Simulation summary

I/Au(100) with 3.0 I atoms nm⁻² adsorbed on the originally clean surface, cell area 1.34 nm²; r2SCAN+rVV10; number of broken back bonds per cell 0
clean GaAs(110) surface after uptake of 5.9 H atoms/nm², cell area 1.35 nm²; r2SCAN+rVV10; number of broken back bonds per cell 0
Ge(111) with 1 ML on-top Cl (one per top Ge) and 2.4 O/nm² adsorbed, cell area 1.25 nm²; r2SCAN+rVV10 (remark: a rebuilt layer, which a real surface needn't reach); number of broken back bonds per cell 3
(11-20) face of 4H-SiC, initially bare, after uptake of 1.9 I per square nanometre, cell area 1.07 nm²; r2SCAN+rVV10; number of broken back bonds per cell 0
Cl/Pd(111) with 1.3 Cl atoms nm⁻² adsorbed on the originally clean surface, cell area 0.79 nm²; r2SCAN+rVV10 (remark: its electronic state is in doubt; r2SCAN+rVV10's magnetism here may be an artefact); number of broken back bonds per cell 0
initially bare InP(110), after adsorbing 10.9 Br per nm², 1.47 nm² cell; r2SCAN+rVV10 (remark: a rebuilt layer, which a real surface needn't reach); number of broken back bonds per cell 20